- polar o-phase (Pca21) ZrO2 (100) film with 6 layers of metal ions and vacuum on both sides, polar along c, 1×2 lateral cell, bare faces, 1 Ca for Zr with 1 O vacancy per 51 Å², dopants in the innermost layers: r2SCAN+rVV10 (remark: not checked against measurements; the doped film is only metastable; includes a rearrangement of a face) energy of solution per Ca ion, rock-salt CaO taken up, monoclinic ZrO2 given off 1.163 eV per Ca, absolute change on doping in the vacuum-level difference between the two faces 0.39 eV
- a free-standing (101) film of 6 cation layers cut from anatase (I41/amd) TiO2, 2×1 cell, bare, doped with 1 Ca for Ti and 1 O vacancy per 39 Å² cell, dopants in the middle layers: PBEsol on r2SCAN+rVV10 geometries (remark: not checked against measurements) solution energy (taking up rock-salt CaO and giving off rutile TiO2) 1.273 eV per Ca, absolute change on doping in the vacuum-level difference between the two faces 0.04 eV